DFT results

Task: estimate the DFT-PBEsol result for Sr2SbF in P4/mmm, no. 123.
Answer: compression modulus 41 GPa

Q: What does SevenNet-0 (machine-learned potential) give for La2NiSiO6 in P4/mmm?
A: The compression modulus is 176 GPa.